Simulation summary

crystal	symmetry	system	functional	remark	result
tetragonal hafnium oxide	-	La dopant on a Hf site	DD-RSH-CAM	this method missed its lab check	maximum stable charge state 1 e; lowest stable net charge -2 e
Al4Sb3As	P-43m	S dopant on an As site, an ordered alloy	HSE06 hybrid DFT	this method missed its lab check	maximum stable charge state 1 e; lowest stable net charge 0.00 e
rocksalt lead selenide	-	Ru interstitial	DD-RSH-CAM	a lower state may be missing; a further charge may be stable; this method missed its lab check	maximum stable charge state 1 e; lowest stable net charge 0.00 e
CdI2-type hafnium disulfide	-	Sr dopant on a Hf site	r²SCAN+rVV10 with HSE06 band edges	a charge may not be stable; a further charge may be stable	maximum stable charge state 2 e
LiNbO3-type lithium tantalate	-	Be dopant on a Li site	r²SCAN with HSE06 band edges	a further charge may be stable; this method missed its lab check	maximum stable charge state 1 e; lowest stable net charge 0.00 e
MgZn7Se8	F-43m	interstitial Fe, an ordered alloy	r²SCAN with HSE06 band edges	a lower state may be missing; a further charge may be stable; a charge may not be stable	maximum stable charge state 3 e
CdMg3Te4	P-43m	Zr dopant on a Cd site, an ordered alloy	HSE06 hybrid DFT	a further charge may be stable	maximum stable charge state 2 e; lowest stable net charge 0.00 e
YAG (YAG)	-	Nb dopant on an Al site, on the 16a site with 6 O neighbours at a mean 1.92 Å	HSE06 hybrid DFT	-	maximum stable charge state 2 e
cubic BAs	F-43m	Rh on B's site	HSE06 hybrid DFT	a charge may not be stable	maximum stable charge state 2 e
Zn4SeS3	P-43m	Hf on Zn's site, an ordered alloy	DD-RSH-CAM	-	maximum stable charge state 2 e; lowest stable net charge -1 e
AlGa3P4	P-43m	Hf dopant on an Al site, an ordered alloy	DD-RSH-CAM	this method missed its lab check	maximum stable charge state 1 e
rhombohedral barium titanate	-	In dopant on a Ti site	r²SCAN with HSE06 band edges	a further charge may be stable; this method missed its lab check	maximum stable charge state 1 e; lowest stable net charge -1 e